## AlGa₃In₃P₇ (No. 160)
SevenNet-l3i5 (machine-learned potential) results
E_form: -0.34 eV/atom

## ZnNaP (No. 194)
HSE06 hybrid DFT results
theoretical direct band gap: 2.002 eV

## ZnCo₄Cr₃ (No. 166)
GAM results
net magnetic moment μ: 1.02 μB/atom

## LuScAu2O6 (P2/m), +4.5% biaxial strain in the (100) plane
HISS results
theoretical direct band gap: 2.350 eV
energy difference ΔE with respect to the unstrained lattice: 61.96 meV atom⁻¹
mean in-plane stress σ_∥ (positive = tensile): 15.56 GPa

## InCd₂PN₄ (No. 31)
r2SCAN meta-GGA results
atomic volume: 13.4 Å³/atom

## YMoN3 (Cmcm)
mBEEF results
theoretical band gap: 1.02 eV

## Y2AsTe (R-3m)
PET-MAD-S 1.6 (machine-learned potential) results
atomic volume: 27.1 Å³/atom

## Al₃In₂P₅ (No. 119), at a pressure of 1 GPa
DFT-LDA results
lowest optical-branch frequency at the BZ center (negative for an imaginary mode): 57.20 1/cm

## WCaSe₄ (No. 88)
r2SCAN meta-GGA results
atomic volume: 28.2 Å³/atom

## Al₂Hf₄CF (No. 164)
WC results
N(E) within ~0.2 eV of E_F: 0.483 states/eV per atom

## Ti₂V₂CN (No. 6)
GGA-PBEsol results
remark: doubtful: it relaxed to a cell whose proportions differ from the given one's by over 8%
bulk modulus: 221 GPa

## Ca₄Cd₂SbAsBi₂ (No. 8)
PET-MAD-S 1.6 (machine-learned potential) results
lowest optical-branch frequency at the BZ center (negative for an imaginary mode): 45.40 1/cm